Calculated properties

* stannite Cu$_{2}$CdSnTe$_{4}$, +2% uniaxial strain along [110]: GGA-PBEsol strain energy 1.903 meV atom⁻¹, σ$_{uniaxial}$ (tensile > 0) 1.065 GPa
* La$_{6}$Sn$_{3}$O$_{2}$ (space group I4/mmm, tetragonal), +1.6% biaxial strain in the (001) plane: BEEF-vdW DOS near E$_{F}$ (about ±0.4 eV) 0.648 states/eV per atom, strain energy 4.973 meV atom⁻¹, average in-plane normal stress (+ tensile, − compressive) 1.643 GPa
* La2CuSn6 (space group Amm2), +2% biaxial strain in the (001) plane: r²SCAN a-axis length 4.642 Å, b-axis length 4.585 Å, cell length c 23.57 Å, ρ$_{calc}$ 6.977 g/cm^3, ⟨d$_{NN}$⟩ 2.862 Å, smallest first-neighbour distance of copper 2.517 Å
* FeIr3Ga2 (space group P4/mmm), +2% biaxial strain in the (110) plane: SevenNet-0 (machine-learned potential) strain energy 8.195 meV atom⁻¹, average in-plane normal stress (+ tensile, − compressive) 4.375 GPa
* Ba$_{2}$SiS$_{4}$ (space group Ama2, orthorhombic): TM (remark: doubtful: it includes the strain energy of another functional's geometry) enthalpy of formation -1.73 eV per atom
* ScNiAl$_{2}$ (space group Cmcm, orthorhombic), +3.6% uniaxial strain along [100]: GGA-PBEsol reflectance at 589 nm 55.25 %, 589 nm refractive index 3.004, k (589 nm) 3.289, 193 nm refractive index 1.128, k (193 nm) 2.449
* In$_{2}$Ga$_{3}$As$_{4}$Sb (space group R3m, rhombohedral): PET-OMat-S (machine-learned potential) lowest zone-center optical phonon frequency (negative if imaginary) 31.24 cm-1
* HfZrAl (space group P63/mmc): BEEF-vdW enthalpy of formation -0.31 eV per atom
* chalcopyrite CuGaSe$_{2}$ (space group I$\bar{4}$2d, tetragonal), +0.8% biaxial strain in the (110) plane: r²SCAN median energy of optical excitations 4.165 eV, strain energy 1.109 meV atom⁻¹, average in-plane normal stress (+ tensile, − compressive) 1.060 GPa
* XeC2O4F2 (space group C2/m), at 0.5 GPa: HSE06+D3(BJ) lowest zone-center optical phonon frequency (negative if imaginary) 58.96 cm-1
* TiTa$_{2}$Mo (space group F$\bar{4}$3m, cubic): r²SCAN ρ$_{calc}$ 12.34 g/cm^3, ⟨d$_{NN}$⟩ 2.806 Å, a-axis length 6.481 Å, shortest interatomic distance involving Mo 2.806 Å
* CrSCl (space group Pmmn): rev-vdW-DF2 mean atomic volume 19.8 Å³/atom